Calculated properties

According to PBEsol on rescaled r2SCAN geometries, carbon hopping between interstitial positions in TiAl [P4/mmm, No. 123] (remark: not checked against measurements; run without spin, though r2SCAN would give the crystal moments; reaching this path from the most stable site may cost more) has an E<sub>m</sub> in the (001) plane (w/o ZPE) of 2.49 eV and a diffusion barrier in the (001) plane with r2SCAN zero-point correction of 2.45 eV. At the PBEsol on rescaled r2SCAN geometries level, hydrogen hopping between interstitial positions in TiB<sub>2</sub> [P6/mmm, No. 191] (remark: not checked against measurements) shows an E<sub>m</sub> in the (001) plane (w/o ZPE) of 0.55 eV and a diffusion barrier in the (001) plane with r2SCAN zero-point correction of 0.53 eV. According to r2SCAN, boron hopping between interstitial positions in Ti<sub>2</sub>AlC [P6<sub>3</sub>/mmc, No. 194] (remark: not checked against measurements) has an E<sub>m</sub> in the (001) plane (w/o ZPE) of 1.10 eV and an energy barrier to diffusion parallel to the (001) plane including zero-point vibrational energy of 1.08 eV. At the PBEsol on rescaled r2SCAN geometries level, F migration by the interstitial mechanism in TiAl3 [I4/mmm] (remark: not checked against measurements) shows an E<sub>m</sub> in the (001) plane (w/o ZPE) of 0.20 eV and a diffusion barrier in the (001) plane with r2SCAN zero-point correction of 0.18 eV.